DFT results

Calculations on an In atom (with a share of the trapped electrons; neighbours O at 2.13, 2.15, 2.19 and 2.33 Å; nearest metal Ga at 2.73 Å; 4.96 Å from the defect) at an O vacancy holding one H (charge -1; as H on metal; the missing O was bonded to 3 Ga; nearest metals Ga at 1.9 Å, Ga at 2.4 Å, Ga at 2.5 Å, Ga at 2.7 Å and Zn at 3.4 Å) in amorphous InGaZnO4 (cooled at 3 K/ps) with LAK ΔSCF on r2SCAN geometries (remark: not checked against measurements; a learned potential made the glass; it may ionize in a larger cell; metals trap two of the electrons, and in HSE06 such forms are almost never as stable as charge +1; without the cell's charged background, about 0.2 eV higher per unit of positive charge) yield a core-level In 3d binding-energy shift (relative to its element's mean in the defect-free film) of -0.33 eV.